Task: estimate the SOGGA result for a neutral antimony-on-tellurium antisite (4-fold site) in a sheet of Sb2Te5 (35-atom cell, Sb-rich) (remark: doubtful: it includes the strain energy of another functional's geometry).
Answer: formation energy 0.61 eV

Q: What does HSE give for a neutral tin-on-magnesium antisite (14-fold site) in Mg4PdAg2Sn (R-3m, no. 166) (32-atom cell, from the pure elements) (remark: doubtful: it includes the strain energy of another functional's geometry)?
A: The formation energy is 0.64 eV.

Task: estimate the HSE result for a neutral C interstitial in Co3Ni4Cu (P2/m) (32-atom cell, from the pure elements) (remark: doubtful: it includes the strain energy of another functional's geometry).
Answer: formation energy 1.23 eV

Q: What does HSE give for a neutral sulfur monovacancy (site 2 of 2) in MgZnS2 (Pna2_1, no. 33) (32-atom cell, from the pure elements)?
A: The formation energy is 4.25 eV.

Task: estimate the GGA-PBEsol result for a neutral nitrogen interstitial in TiVGe (I4/mmm, no. 139) (30-atom cell, from the pure elements).
Answer: formation energy -2.55 eV

Q: What does HSE give for a neutral nickel monovacancy in SrNiSi (P4/nmm, no. 129) (24-atom cell, from the pure elements) (remark: doubtful: it includes the strain energy of another functional's geometry)?
A: The formation energy is 0.96 eV.

Q: What does r²SCAN give for a neutral silicon-on-manganese antisite (site 2 of 2) in Na2MnSiSe4 (P-4, no. 81) (32-atom cell, from the pure elements)?
A: The formation energy is 3.15 eV.

Task: estimate the vdW-DF result for a neutral native cadmium interstitial in CdHgSe2 (I-42d, no. 122) (32-atom cell, from the pure elements) (remark: doubtful: it includes the strain energy of another functional's geometry).
Answer: formation energy 1.58 eV

Q: What does vdW-DF-C09 give for a neutral Ni-on-Al antisite in Y3PdNiCuAl3 (P3) (27-atom cell, from the pure elements) (remark: doubtful: it includes the strain energy of another functional's geometry)?
A: The formation energy is 1.02 eV.

Task: estimate the GGA-PBEsol result for a neutral Zn-on-Mg antisite (site 1 of 2) in Mg4LaZn8 (C2/m) (26-atom cell, from the pure elements).
Answer: formation energy 0.06 eV

Task: estimate the GGA-PBEsol result for a neutral tin-on-platinum antisite (site 3 of 3) in Sr2Pt4Ga3Sn (P-4m2, no. 115) (30-atom cell, from the pure elements) (remark: doubtful).
Answer: formation energy 1.31 eV

Q: What does r²SCAN give for a neutral native lead interstitial in Pb2Se5 (P1, no. 1) (35-atom cell, Pb-rich)?
A: The formation energy is -0.35 eV.